Au at the Σ5 (210)[001] symmetric tilt grain boundary in fcc Cu (one solute atom per 0.86 nm²) was studied in RPBE (remark: the same calculation in r2SCAN missed its lab check), where its segregation energy at the preferred site with respect to the substitutional position in bulk Cu (negative = exothermic) equals -0.47 eV.